Calculations on titanium replacing hafnium (Ti_Hf) in zircon-type hafnium orthosilicate (charge -2, spin 1, about Cs symmetry, nucleus: Si with 4 O at 1.60 to 1.64 Å, 3.66 Å from the atom with the most spin, mean of 2 alike) with HSE06 (remark: the isotropic part lacks core polarization) yield an isotropic ²⁹Si hyperfine coupling a of -1.91 MHz and an axial ²⁹Si hyperfine coupling b (A∥ = a + 2b) of 0.27 MHz.
Calculations on osmium replacing aluminum (Os_Al) in sapphire (aluminium oxide) (charge +2, spin 3/2, about C3 symmetry, nucleus: Al with 6 O at 1.82 to 2.03 Å, 3.6 Å from the atom with the most spin, mean of 3 alike) with HSE06 yield a quadrupole coupling eQVzz/h of ²⁷Al of 3.85 MHz, a field-gradient asymmetry η of 0.07, a net spin on the atom (in its Voronoi cell) of 0.005 electrons, a net s spin on the atom (in its PAW sphere) of 0.001 electrons, a net p spin on the atom (in its PAW sphere) of 0.002 electrons and a net d spin on the atom (in its PAW sphere) of 0.001 electrons.
With r2SCAN, we obtain for an O atom (bonded to 1 In and 2 Zn; 2.88 Å from the defect) at an O vacancy holding two H (charge +2; as one H on metal and a hydroxyl; the missing O was bonded to 4 Zn; nearest metals Zn at 1.8 Å, Zn at 2.1 Å, Zn at 2.7 Å, Zn at 2.9 Å and Ga at 3.5 Å) in a-InGaZnO (In:Ga:Zn = 1:3:6) (remark: not checked against measurements; a learned potential made the glass; without the cell's charged background, about 0.2 eV higher per unit of positive charge; with the core hole its sign may differ) an initial-state O 1s binding-energy shift (relative to its element's mean in the defect-free film) of -0.59 eV and an initial-state O 1s binding-energy shift (relative to the same atom without the defect) of 0.06 eV.
With rev-vdW-DF2 on r2SCAN+rVV10 geometries, we obtain for one CH4 molecule in GeSe2 glass (at the bottleneck in one periodic cell, closest contact 2.52 Å between H of the gas and Se of the glass, opening centred 1.84 Å from the nearest atom of the undisturbed structure) (remark: not checked against measurements; a learned potential made the glass; the gas only turns or shifts at the saddle; the barrier is only a lower bound for its path; a lower path may be missing) a barrier to permeation (highest point of the easiest path through the glass, relative to the free gas) of 0.92 eV.